Calculated properties

r2SCAN gives tetragonal ZrTiCo2Cu2In2 (space group P-4m2) a ρ_calc of 8.512 g/cm³, an average nearest-neighbour interatomic distance of 2.661 angstrom, an a-axis length of 4.378 angstrom, a cell length c of 6.247 angstrom and an average nearest-neighbor distance at the 14-coordinate Co site of 2.868 angstrom.

r2SCAN predicts that cubic Mg3GeO (space group Pm-3m) has a ρ_calc of 3.626 g/cm³, an average nearest-neighbour interatomic distance of 2.273 angstrom, an a-axis length of 4.198 angstrom and an average nearest-neighbor distance at the 2-coordinate Mg site of 2.099 angstrom.

HSE06 gives orthorhombic CdTa2O6 (space group Imm2) a ρ_calc of 8.210 g/cm³, an average nearest-neighbour interatomic distance of 1.978 angstrom, an a-axis length of 5.596 angstrom, a unit-cell edge length b of 7.661 angstrom, a cell length c of 5.381 angstrom and an average nearest-neighbor distance at the 5-coordinate Cd site of 2.301 angstrom.

r2SCAN predicts that orthorhombic Ti3Ru4Cu (space group Pmmm) has a ρ_calc of 9.122 g/cm³, an average nearest-neighbour interatomic distance of 2.590 angstrom, an a-axis length of 3.097 angstrom, a unit-cell edge length b of 4.239 angstrom, a cell length c of 8.476 angstrom and an average nearest-neighbor distance at the 8-coordinate Cu site of 2.623 angstrom.

r2SCAN gives tetragonal SrAgPdGe2 (space group I-4m2) a ρ_calc of 7.226 g/cm³, an average nearest-neighbour interatomic distance of 2.722 angstrom, an a-axis length of 4.454 angstrom, a cell length c of 10.36 angstrom and an average nearest-neighbor distance at the 4-coordinate Ag site of 2.596 angstrom.

PBEsol predicts that cubic Y3Ga (space group Pm-3m) has a ρ_calc of 5.514 g/cm³, an average nearest-neighbour interatomic distance of 3.296 angstrom, an a-axis length of 4.662 angstrom and an average nearest-neighbor distance at the 12-coordinate Ga site of 3.296 angstrom.

r2SCAN predicts that TaNb3 (space group Cmcm) has a ρ_calc of 10.59 g/cm³, an average nearest-neighbour interatomic distance of 2.846 angstrom, an a-axis length of 6.615 angstrom, a unit-cell edge length b of 9.345 angstrom, a cell length c of 4.662 angstrom and an average nearest-neighbor distance at the 8-coordinate Nb site of 2.858 angstrom.

r2SCAN predicts that monoclinic CoSn (space group P21/m) has a ρ_calc of 9.306 g/cm³, an average nearest-neighbour interatomic distance of 2.497 angstrom, an a-axis length of 3.507 angstrom, a unit-cell edge length b of 3.854 angstrom, a cell length c of 5.008 angstrom and a β (conventional cell) of 110.5 degrees.

r2SCAN predicts that tetragonal Y3Ru2Cu (space group P4/mmm) has a ρ_calc of 7.354 g/cm³, an average nearest-neighbour interatomic distance of 2.929 angstrom, an a-axis length of 3.407 angstrom, a cell length c of 10.36 angstrom and an average nearest-neighbor distance at the 14-coordinate Cu site of 3.189 angstrom.

r2SCAN gives trigonal In2Al4N3As3 (space group P3m1) a ρ_calc of 4.675 g/cm³, an average nearest-neighbour interatomic distance of 2.092 angstrom, an a-axis length of 3.714 angstrom, a cell length c of 17.97 angstrom and an average nearest-neighbor distance at the 4-coordinate N site of 2.131 angstrom.

r2SCAN gives cubic Zn2Si (space group Fm-3m) (biaxial ε_∥ = -2%, (001) plane) a ρ_calc of 5.388 g/cm³, an average nearest-neighbour interatomic distance of 2.516 angstrom, a distance from zinc to the closest atom in its first coordination shell of 2.516 angstrom, a maximum distance from Zn to its first-shell neighbors of 2.516 angstrom and a strain perpendicular to the (001) plane of 2.399 %.

r2SCAN predicts that Hf3Zr3AuSn (space group R3) has a ρ_calc of 11.03 g/cm³, an average nearest-neighbour interatomic distance of 2.806 angstrom, an a-axis length of 7.824 angstrom, a cell length c of 9.583 angstrom, a mean interatomic distance between zirconium and its 14 nearest neighbouring atoms of 3.217 angstrom and a mean interatomic distance between hafnium and its 14 nearest neighbouring atoms of 3.213 angstrom.

r2SCAN predicts that orthorhombic In2Al2N3Sb (space group Pmm2) has a ρ_calc of 5.140 g/cm³, an average nearest-neighbour interatomic distance of 2.065 angstrom, an a-axis length of 3.185 angstrom, a unit-cell edge length b of 3.321 angstrom, a cell length c of 13.67 angstrom and an average nearest-neighbor distance at the 4-coordinate Sb site of 2.973 angstrom.

r2SCAN predicts that rhombohedral In2B5P3As4 (space group R3m) has a ρ_calc of 4.907 g/cm³, an average nearest-neighbour interatomic distance of 2.119 angstrom, an a-axis length of 3.540 angstrom, a cell length c of 63.27 angstrom and an average nearest-neighbor distance at the 4-coordinate B site of 2.116 angstrom.

r2SCAN gives orthorhombic TiRu2RhAl2 (space group Cmmm) a ρ_calc of 8.256 g/cm³, an average nearest-neighbour interatomic distance of 2.589 angstrom, an a-axis length of 4.272 angstrom, a unit-cell edge length b of 12.60 angstrom, a cell length c of 3.040 angstrom and an average nearest-neighbor distance at the 8-coordinate Rh site of 2.614 angstrom.

r2SCAN predicts that Hf2WN3 (space group Immm) has a ρ_calc of 14.52 g/cm³, an average nearest-neighbour interatomic distance of 2.205 angstrom, an a-axis length of 3.127 angstrom, a unit-cell edge length b of 4.462 angstrom, a cell length c of 9.555 angstrom and an average nearest-neighbor distance at the 6-coordinate W site of 2.257 angstrom.

r2SCAN predicts that rhombohedral YNiGa2 (space group R-3m) has a ρ_calc of 6.634 g/cm³, an average nearest-neighbour interatomic distance of 2.570 angstrom, an a-axis length of 4.046 angstrom, a cell length c of 15.21 angstrom and an average nearest-neighbor distance at the 6-coordinate Ga site of 2.562 angstrom.

r2SCAN gives Mg4Sc4ZnCu (space group Cmmm) a ρ_calc of 3.211 g/cm³, an average nearest-neighbour interatomic distance of 2.922 angstrom, an a-axis length of 4.704 angstrom, a unit-cell edge length b of 18.97 angstrom, a cell length c of 4.704 angstrom and a mean interatomic distance between copper and its 8 nearest neighbouring atoms of 2.831 angstrom.

r2SCAN predicts that RhAl3 (space group P4/nmm) has a ρ_calc of 5.131 g/cm³ and an average nearest-neighbour interatomic distance of 2.630 angstrom.

r2SCAN gives rhombohedral Ga2Al2PAs3 (space group R3m) a ρ_calc of 4.203 g/cm³, an average nearest-neighbour interatomic distance of 2.417 angstrom, an a-axis length of 3.973 angstrom, a cell length c of 38.95 angstrom and an average nearest-neighbor distance at the 4-coordinate Ga site of 2.423 angstrom.

r2SCAN predicts that Mg2Cd4TeSSe4 (space group C2/m) has a ρ_calc of 5.940 g/cm³, an average nearest-neighbour interatomic distance of 2.747 angstrom, an a-axis length of 6.942 angstrom, a unit-cell edge length b of 12.02 angstrom, a cell length c of 6.919 angstrom and a β (conventional cell) of 109.4 degrees.

r2SCAN predicts that tetragonal AuIn2 (space group I4/mcm) has a ρ_calc of 10.62 g/cm³, an average nearest-neighbour interatomic distance of 2.930 angstrom, an a-axis length of 6.792 angstrom, a cell length c of 5.782 angstrom and an average nearest-neighbor distance at the 10-coordinate Au site of 2.938 angstrom. Experiment gives AuIn2 (Fm-3m) a density of 10.3 g/cm³.

r2SCAN gives tetragonal Na3H2F (space group I4/mmm) a ρ_calc of 1.905 g/cm³, an average nearest-neighbour interatomic distance of 2.333 angstrom, an a-axis length of 3.330 angstrom, a cell length c of 14.14 angstrom and an average nearest-neighbor distance at the 6-coordinate Na site of 2.356 angstrom.

r2SCAN gives tetragonal Cs4Li4Te3Se (space group I4mm) a ρ_calc of 4.150 g/cm³, an average nearest-neighbour interatomic distance of 3.098 angstrom, an a-axis length of 7.041 angstrom, a cell length c of 16.48 angstrom and an average nearest-neighbor distance at the 4-coordinate Se site of 2.702 angstrom.

r2SCAN predicts that Rb2SeCl4I2 (space group I4/m) has a ρ_calc of 3.521 g/cm³, an average nearest-neighbour interatomic distance of 2.754 angstrom, an a-axis length of 7.653 angstrom, a cell length c of 10.40 angstrom and an average nearest-neighbor distance at the 4-coordinate Se site of 2.427 angstrom.

r2SCAN predicts that orthorhombic Hf3GeC (space group Cmcm) has a ρ_calc of 12.34 g/cm³, an average nearest-neighbour interatomic distance of 2.373 angstrom, an a-axis length of 3.455 angstrom, a unit-cell edge length b of 11.09 angstrom, a cell length c of 8.711 angstrom and an average nearest-neighbor distance at the 8-coordinate Ge site of 2.819 angstrom.

r2SCAN gives trigonal In4N2PBi (space group P3m1) a ρ_calc of 6.641 g/cm³, an average nearest-neighbour interatomic distance of 2.372 angstrom, an a-axis length of 3.583 angstrom, a cell length c of 16.36 angstrom and an average nearest-neighbor distance at the 4-coordinate Bi site of 3.424 angstrom.

HSE06 predicts that Ca2SeH2 (space group P-3m1) has a ρ_calc of 2.857 g/cm³, an average nearest-neighbour interatomic distance of 2.432 angstrom, an a-axis length of 4.050 angstrom, a cell length c of 6.593 angstrom and an average nearest-neighbor distance at the 4-coordinate Ca site of 2.428 angstrom.

r2SCAN gives orthorhombic B2Al2N3As (space group Pmm2) a ρ_calc of 4.007 g/cm³, an average nearest-neighbour interatomic distance of 1.755 angstrom, an a-axis length of 2.812 angstrom, a unit-cell edge length b of 3.078 angstrom, a cell length c of 9.219 angstrom and a mean radius of the first coordination shell around the boron site of 1.675 angstrom.

r2SCAN gives triclinic ZnIn2S2TeSe (space group P1) a ρ_calc of 4.866 g/cm³, an average nearest-neighbour interatomic distance of 2.454 angstrom, an a-axis length of 5.679 angstrom, a unit-cell edge length b of 5.813 angstrom, a cell length c of 6.979 angstrom and a mean interatomic distance between selenium and its 3 nearest neighbouring atoms of 2.569 angstrom.

r2SCAN predicts that monoclinic Mg2Cd2Zn2TeSe5 (space group Pm) has a ρ_calc of 4.746 g/cm³, an average nearest-neighbour interatomic distance of 2.561 angstrom, an a-axis length of 7.322 angstrom, a unit-cell edge length b of 4.231 angstrom, a cell length c of 10.74 angstrom and a β (conventional cell) of 103.1 degrees.

r2SCAN gives orthorhombic BaCaSiBi (space group Pmmm) a ρ_calc of 5.504 g/cm³, an average nearest-neighbour interatomic distance of 3.441 angstrom, an a-axis length of 4.594 angstrom, a unit-cell edge length b of 5.124 angstrom, a cell length c of 5.312 angstrom and an average nearest-neighbor distance at the 12-coordinate Si site of 3.548 angstrom.